formula  symmetry  system  theory  remark  result
α-cristobalite SiO2(101) with 4.9 single silanols per nm²  -  surface O atom (bonded to H and Si, and to Al of the adsorbate; donating an H bond to O; 0.1 Å below the adsorbate-free surface's top heavy atom) beside intact adsorbed AlI3, coverage 0.61 per nm²  r2SCAN ΔSCF on r2SCAN+rVV10 geometries  its lab check passed, but had no case like this  E_B(O 1s) (adsorbate-free surface E_vac = 0, calibrated to one experimental line) 539.88 eV; O 1s BE shift from the substrate signal 1.90 eV; initial-state part of BE(O 1s) − BE(substrate O 1s) 1.95 eV; O 1s core-level shift from the substrate line (final-state part only) -0.05 eV
ordered Hf0.5Zr0.5O2  Pc  Al substituting for Hf complexed with Si substituting for Hf, polar orthorhombic, layer-by-layer Hf/Zr ordering on (001), defect charge -1  r2SCAN  -  Bader atomic charge at a single O site (distance to defect centre: 0.8 Å) -1.58 e; Bader atomic charge at a single O site (distance to defect centre: 2.0 Å) -1.50 e; mean Bader charge on 2 O atoms at 2.3 Å from the defect centre -1.42 e; Bader atomic charge at a single O site (distance to defect centre: 2.6 Å) -1.52 e; QTAIM charge on one O atom 2.8 Å away from the defect center (3rd highest of the 3 different values there) -1.51 e; q_Bader(O) for one atom at 2.8 Å from the defect center (2nd highest in value of 3 site types there) -1.39 e
CaF2  Fm-3m  O substituting for F complexed with O substituting for F, charge 0, D2h symmetry, local vibrational mode: the 3rd highest of 3  RPBE at r2SCAN's lattice  may lie within the host's longitudinal optical band  harmonic wavenumber 446 1/cm
reaction Hf(CH3O)(MeCp)2(CH3)(NH2)* → Hf(CH3O)(MeCp)2(CH3)* + NH2* on Hf/N-terminated HfN(100)  -  -  harmonic transition-state theory on r2SCAN+rVV10//rev-vdW-DF2  the same calculation in rev-vdW-DF2 missed its lab check on barriers  log10(k_1/s⁻¹), forward step, T = 200 °C -0.6; log10(k_1/s⁻¹), forward step, T = 300 °C 1.7; log10(k_1/s⁻¹), forward step, T = 400 °C 3.3; common logarithm of the rate constant of the back reaction in s⁻¹ per site, at 300 °C and unit coverages -2.8
clean Mo(110)  -  band of the symmetric Mo-Si stretch of SiH bonded to four Mo (one mode per cell) at the reacting site after the step SiH2Cl* → SiH2* + Cl* (earlier: SiH2Cl2 dissociates at its bond to Cl), 1.1 nm² supercell  PBEsol  not checked against measurements; the product may have lower forms  absolute IR intensity A per cell (E-field perpendicular to the surface) 1.0 km/mol
MgO  Fm-3m  Li substituting for Mg complexed with N substituting for O, charge -1, spin 1/2, about C4v symmetry, nucleus: Li with 5 O at 2.04 to 2.17 Å and 1 N at 2.23 Å, part of the defect, 2.23 Å from the atom with the most spin  DD-PBE0 on HSE06 geometries  -  ⁷Li isotropic hyperfine coupling constant 9.64 MHz; dipolar HFCC A_dip of ⁷Li (A∥ = A_iso + 2A_dip) 3.72 MHz; C_Q(⁷Li) -0.02 MHz; site spin magnetisation (Voronoi-cell integration) 0.037 electrons
Si(100)-(2×1):H with one H bonded to each Si of every dimer  -  band of the C-C stretch of CH bonded to two C (mixed with the bend of CH bonded to two C; 2 modes per cell) at the reacting site after the step Si-H* + Ir(acac)3 → Si-Ir(acac)2* + Hacac, 1.2 nm² supercell  r2SCAN+rVV10  not checked against measurements; the product may have lower forms  absolute IR intensity A per cell (E-field perpendicular to the surface) 1.7 km/mol
o-HfO2  Pca21  N substituting for O complexed with Sc substituting for Hf, charge +3, at a 3-fold site of O, C1 symmetry, local vibrational mode: the highest of 2  PBEsol at r2SCAN's lattice  its lab check passed, but had no case like this  harmonic wavenumber 1098 1/cm
adsorbate-free β-phase Ga2O3(010)  -  ordered monolayer of the phosphonic acid C12H27O3P (R-PO(OH)2 → RPO3H* + H*, R = dodecyl, H* on a surface anion), molecular coverage 2.91 nm⁻², 2 per periodic cell  rev-vdW-DF2  this kind of calculation missed its lab check; such changes were mostly too negative; protons moved, so the layer isn't quite the equation's product; includes a rearrangement of the surface  coating-induced vacuum level shift without band bending -0.89 eV
first transition state in the aqueous cleavage of the Si-Si bond of SiH3-SiH3 (a cluster model of silicon) by F⁻  -  1 further explicit water, etchant at 1 mol/L, associative path; at this point: Si-F forms  ωB97M-V/SMD//B3LYP-D4  -  Wiberg bond index of the Si–Si bond to the leaving group 0.99; intrinsic atomic orbital partial charge on the central silicon atom 0.49 e; leaving Si atom charge (IAO) 0.37 e; Wiberg bond index (WBI) for the incipient Si–F bond 0.17
gas-phase abstraction reaction of Nb(CH3)3Cl2 with CH3 to give Nb(CH3)3Cl and CH3Cl  -  -  CCSD(T)//ωB97X-D3(BJ)  the same calculation in ωB97M-V missed its lab check on transition metals' reaction enthalpies  ΔH_rxn at 298 K 34.0 kJ/mol
IrO2  P42/mnm  P interstitial, lowest-energy P interstitial, CN = 3 O, off-lattice displacement of host Ir, reference reaction: PH3 gives up P and forms H2  r2SCAN  not checked against measurements  solution energy E_sol excluding zero-point energy 1.70 eV; heat of solution with zero-point correction 1.58 eV
Mn substituting for Al at the coincidence interface of Al-terminated θ-CuAl2(001) with Ti(0001)  -  A = 1.08 nm² per solute, coincidence lattice of 3:15 surface meshes, azimuthal rotation 15°, Ti strained by 0.1% and -3.6%  PBEsol  the same calculation in r2SCAN missed its lab check; an idealized interface, with no sites tried inside the Ti; the partner has distorted; the interface was relaxed in a higher electronic state; the conductor would break within itself first; the fracture surfaces are metastable  free-surface minus interface segregation energy per solute atom (Rice-Wang, negative = embrittling), with the solute on the CuAl2 fracture surface 0.04 eV
CdTe  F-43m  in biaxial tension in (100), equal strains in the plane, free along its normal  r2SCAN  past the first instability in r2SCAN  change in volume when biaxially strained by 20% 1.6 %; change in volume when biaxially strained by 22% 1.6 %; change in volume when biaxially strained by 24% 1.2 %; change in volume when biaxially strained by 25% -0.2 %; change in volume when biaxially strained by 26% -1.8 %
gaseous FeI3  -  name: iron triiodide  binary-encounter-Bethe (BEB) theory on G0W0 levels//ωB97X-D3(BJ)  not checked against measurements  total electron-impact ionization cross section at 10 eV 0.134 Å²; total electron-impact ionization cross section at 12 eV 2.14 Å²; total electron-impact ionization cross section at 15 eV 5.84 Å²; total electron-impact ionization cross section at 20 eV 10.6 Å²; total electron-impact ionization cross section at 30 eV 16.1 Å²; total electron-impact ionization cross section at 50 eV 19.3 Å²
10-cation-layer free-standing (110) slab of NaCl-type GaN (Fm-3m)  -  2×2 supercell, 5 H2O adsorbed on each surface per 50 Å² cell  r2SCAN+rVV10  not checked against measurements; sensitive to the arrangement of H; the k-mesh can miss a band edge  average bulk-based EA of the two surfaces 2.38 eV
molybdenite (MoS2)  P63/mmc  N substituting for S, 2H polytype, at the measured lattice, charge -1, C3v symmetry, local vibrational mode: the 3rd highest of 3, mostly of atoms other than the defect's N, in a phonon gap  PBEsol  its lab check passed, but had no case like this  harmonic wavenumber 254 1/cm
ferroelectric Pca2_1 Hf0.5Zr0.5O2(001) film sandwiched between Ag(111) electrodes under short-circuit conditions  -  single-domain ordered-alloy film of 8 cation layers, abrupt interfaces, fcc-Ag coherently strained to the film, cubic fluorite as the polarization reference  TASK on r2SCAN+rVV10 geometries  not checked against measurements  normal component of the electric field within the film (negative if directed against the polarisation) 3.6 MV/cm
hydroxylated wurtzite ZnO(10-10), with 3.0 terminal OH, 3.0 bridging OH and 3.0 H2O per nm²  -  surface O atom (bonded to H, and to Mo of the adsorbate; donating an H bond to O; 2.3 Å above the adsorbate-free surface's top heavy atom) beside reacted MoO2Cl2 (split into ClHMoO3 (with OH from the slab, with no bond to the surface) and Cl (on Zn)), coverage 0.75 per nm²  PBEsol ΔSCF on r2SCAN+rVV10 geometries  its lab check passed, but had no case like this; other products may be lower; less sure, as electrons probably drifted into a level that the hole pulls down  E_B(O 1s) (adsorbate-free surface E_vac = 0, calibrated to one experimental line) 536.65 eV; O 1s BE shift from the substrate signal 1.60 eV
amorphous InGaZnO_x (In/Ga/Zn molar ratio 1/3/6)  -  Zn atom (neighbours O at 1.90 and 1.91 Å; H at 1.63 Å; nearest metal Ga at 2.69 Å; 1.55 Å from the defect) at an O vacancy holding one H (charge 0; as H on metal; the missing O was bonded to 1 Ga and 3 Zn; nearest metals Zn at 1.6 Å, Ga at 1.8 Å, Zn at 2.2 Å, Zn at 2.7 Å and Zn at 3.5 Å)  HSE06 on r2SCAN geometries  not checked against measurements; a learned potential made the glass; the isotropic part lacks core polarization; this form is never the stable one in HSE06  A_iso(⁶⁷Zn) 104 MHz; smallest-magnitude ⁶⁷Zn A-tensor principal component 90.0 MHz; ⁶⁷Zn HFC tensor principal value of intermediate magnitude 94.0 MHz; ⁶⁷Zn hyperfine principal value (largest in magnitude) 127 MHz
amorphous In-Ga-Zn oxide (In:Ga:Zn = 1:2:1)  -  O atom (neighbours Ga at 1.87 Å (which has 5 O), Ga at 1.88 Å (3 O), In at 2.08 Å (5 O); 2.57 Å from the defect) at an O vacancy (charge 0; the missing O was bonded to 1 In and 2 Ga; nearest metals Ga at 1.6 Å, Ga at 1.6 Å, In at 2.9 Å, Ga at 3.1 Å and Zn at 3.1 Å)  r2SCAN ΔSCF  not checked against measurements; a learned potential made the glass  O 1s XPS binding energy shift vs. the mean over O atoms in the defect-free film -0.07 eV
w-AlN  -  Sb substituting for N, defect charge +1, electron spin 1/2, point symmetry close to C_3v  HSE06  -  net spin magnetization summed over all Al sites 0.19 electrons; net spin magnetization summed over all N sites 0.37 electrons; net spin magnetization summed over all Sb sites 0.45 electrons
reaction Si2H6* → 2 SiH3* on Ru/Si-terminated CsCl-type RuSi(110) precovered with 6.2 CO per nm²  -  0.97 nm² surface supercell  optB88-vdW//rev-vdW-DF2  the same calculation in rev-vdW-DF2 missed its lab check on clean surfaces' barriers  reverse barrier referenced to the products adsorbed separately 2.05 eV; transition-state energy relative to the gas-phase reactant 0.12 eV; transition-state energy relative to that on the clean surface, both referenced to the gas phase 1.81 eV
amorphous-phase LaAlO3  -  reaction Al-O + H2O → Al-OH + H-O of one molecule with one Al-O bond, Al–O scission at a site chosen as representative, 1.75 Å bond, target Al bound to 4 O, leaving-group O shared by 2 Al and 2 La at 85°, 121° and 126° to the cleaved bond  transition-state theory on r2SCAN+rVV10  not checked against measurements; a learned potential made the glass; other bonds change too; may be several orders of magnitude too high; the search is unsure in glasses with a metal; no tunnelling or back reaction  base-10 logarithm of the per-bond reaction rate in s⁻¹ under equilibrium with the gas phase (p = 1 bar, T = 25 °C) -15.0
*CH3CH2OH → *CH3CHOH + *H on CH3*-precovered Ru(0001), 5.9 CH3* nm⁻²  -  1.02 nm² surface supercell  r2SCAN+rVV10//rev-vdW-DF2  the same calculation in rev-vdW-DF2 missed its lab check on clean surfaces' barriers  activation energy from the adsorbed reactant 0.78 eV; reverse barrier referenced to the products adsorbed separately 0.86 eV; transition-state energy relative to the gas-phase reactant 0.22 eV
Sc,W-codoped polar orthorhombic ZrO2 (Pca2₁) with 12.5% Sc and 6.25% W on the cation sites  -  zero external stress, random alloy modelled by one Zr26Sc4W2O64 SQS  HSE06  not checked against measurements  mean high-frequency relative permittivity 4.70
near-interface Si vacancy at SiO2 on Si(001) (model 3)  -  2.1 Å into the Si from interface 1, Si coordination 4  HSE06  one site in one model; the defect moves or rebonds away from this site; its rebonding leaves an atom further out short of a bond; this method missed its lab check  Fermi contact coupling of 29Si at the atom carrying the most spin, charge state +1 -507.7 MHz
interstitial nitrogen near the interface between amorphous Al2O3 and the underlying amorphous InGaZn4O7  -  1.7 Å into the amorphous InGaZn4O7 from interface 1, bonded to 1 Al + 2 O at charge +3, bonded to 1 O + 3 Zn at charge -1, Fermi level at the VBM of amorphous InGaZn4O7, against N2 molecules  HISS  one site in one model; its depth differs with its charge; not checked against measurements  E_f (q = +1) 1.30 eV
clean bixbyite-type In2O3(111)  -  etch step SOCl2(g) → Cl (on 2 In) + SOCl (on 1 In and 1 O), with the surface's In-O parted (SOCl2 breaking its S-Cl bond), 1.78 nm² supercell  rev-vdW-DF2//r2SCAN+rVV10  not checked against measurements  E(TS) − E(adsorbed reactants) 0.15 eV; E(TS) − E(separated reactants) -0.74 eV; ΔE‡_rev 1.71 eV
Me-amd elimination, SiI2N(C(CH3)(NCH3))(CH3)* → Me-amd* + SiI2*, on Ni/Si-terminated NiSi(010) (b < a < c axis convention)  -  Me-amd: N,N'-dimethylacetamidinate  harmonic transition-state theory on r2SCAN+rVV10//rev-vdW-DF2  the same calculation in rev-vdW-DF2 missed its lab check on barriers  log10(k_1/s⁻¹), forward step, T = 200 °C 0.8; log10(k_1/s⁻¹), forward step, T = 300 °C 3.0; log10(k_1/s⁻¹), forward step, T = 400 °C 4.6; common logarithm of the rate constant of the back reaction in s⁻¹ per site, at 300 °C and unit coverages -6.2
zinc blende GaAs  -  As monovacancy complexed with a H interstitial, q = +2, C3v  PBEsol at r2SCAN's lattice  -  H-Ga bond distance at the defect in the 64-site cell with one k-point 1.621 angstrom
Ta  Im-3m  chromium replacing tantalum at the pure screw (1/2)⟨111⟩ dislocation, slip vector 1/2⟨111⟩, line sense along ⟨111⟩, one defect per 8.5 Å of dislocation length  RPBE on PBEsol geometries  the same calculation in r2SCAN missed its lab check  defect–dislocation binding energy, positive for attraction 0.04 eV